Calculated properties

cubic ordered Mg₀.₂₅Zn₀.₇₅Se (space group P-43m); GGA-PBEsol; bulk modulus K 61 GPa
trigonal Al3 Co1 Ni2 (space group P3m1); r²SCAN; bulk modulus K 140 GPa
orthorhombic Cu7 Rh2 (space group Fmmm); SevenNet-l3i5 (machine-learned potential); bulk modulus K 158 GPa
cubic F3 Mn1 (space group Pm-3m); MACE-MPA-0 (machine-learned potential); bulk modulus K 76 GPa
cubic Cl6 Ge1 Sr1 (space group Fm-3m); r²SCAN; bulk modulus K 25 GPa
tetragonal Co5 Cu1 Ni1 (space group I4mm); EAM (force field); bulk modulus K 168 GPa
triclinic C₄H₅N₃Te (space group P-1); HSE06+D3(BJ); bulk modulus K 13 GPa
rhombohedral O8 Pb1 Rb2 Se2 (space group R-3m); GGA-PBEsol; bulk modulus K 39 GPa
hexagonal Ag1 Al1 Ti1 (space group P6₃/mmc); PET-OMat-S (machine-learned potential); bulk modulus K 107 GPa
Tm2PdPtP2 (space group P-4m2); PET-OMat-S (machine-learned potential); bulk modulus K 103 GPa
monoclinic Be1 Se1 Te2 Zn2 (space group Cm); GGA-PBEsol; bulk modulus K 57 GPa
tetragonal Fe1 Li2 Ni1 (space group P4mm); PET-OMat-S (machine-learned potential); bulk modulus K 42 GPa